Computed values

clean Ru(0001) surface, C atom (bonded to 2 H, O and C) of intact adsorbed EtOH, coverage 0.99 per nm² by r²SCAN ΔSCF on r²SCAN+rVV10 geometries (remark: not checked against measurements) → core-level C 1s binding-energy shift (relative to C bonded to 2 H, O and C in gaseous EtOH, after adding the adsorbate-free surface's work function) -0.95 eV, initial-state part of the C 1s shift (relative to C bonded to 2 H, O and C in gaseous EtOH, after adding the adsorbate-free surface's work function) 1.59 eV, final-state (screening) part of the C 1s shift (relative to C bonded to 2 H, O and C in gaseous EtOH, after adding the adsorbate-free surface's work function) -2.54 eV
bare monoclinic-phase HfO₂ (-111) substrate, C atom (bonded to 2 H, C and Ga; C-C 1.53 Å, C-Ga 2.00 Å) of intact adsorbed GaEt3, coverage 0.76 per nm² by r²SCAN ΔSCF on r²SCAN+rVV10 geometries (remark: not checked against measurements) → core-level C 1s binding-energy shift (relative to C bonded to 2 H, C and Ga in gaseous GaEt3) -0.78 eV, initial-state part of the C 1s shift (relative to C bonded to 2 H, C and Ga in gaseous GaEt3) 0.39 eV, final-state (screening) part of the C 1s shift (relative to C bonded to 2 H, C and Ga in gaseous GaEt3) -1.17 eV
dried amorphous SiO2, with strained, exposed Si and 1.4 free OH per nm², C atom (bonded to 3 H and Al; C-Al 1.95 Å) of intact adsorbed AlMe2(OiPr), coverage 0.69 per nm² by HSE06 ΔSCF on r²SCAN+rVV10 geometries (remark: not checked against measurements; one small patch, and a learned potential made the glass; the surface is metastable, as it has a lower form; at best metastable, as a reacted form is lower) → C 1s binding energy shift relative to C bonded to 3 H and Al in gas-phase AlMe2(OiPr) -0.03 eV
Mo(110), with half a layer of O in threefold hollows (2×1), C atom (bonded to 3 F and C; one of 2 alike) of intact adsorbed hexafluoroacetylacetone (enol), coverage 0.89 per nm² by PBEsol ΔSCF on r²SCAN+rVV10 geometries (remark: not checked against measurements; at best metastable, as a reacted form is lower) → core-level C 1s binding-energy shift (relative to C bonded to 3 F and C in gaseous Hhfac, 1.34, 1.34, 1.34 and 1.52 Å from its heavy neighbours, after adding the adsorbate-free surface's work function) -2.25 eV
OH-terminated amorphous Al₂O₃ (7.2 OH nm⁻²), C atom (in a molecule with no bond to the surface; bonded to H, N and C; one of 2 alike) of intact adsorbed pyrrole, coverage 0.90 per nm² by HSE06 ΔSCF on r²SCAN+rVV10 geometries (remark: not checked against measurements; one small patch, and a learned potential made the glass; the surface is metastable, as it has a lower form; a bond of the surface opens) → core-level C 1s binding-energy shift (relative to C bonded to H, N and C in gaseous pyrrole) -1.02 eV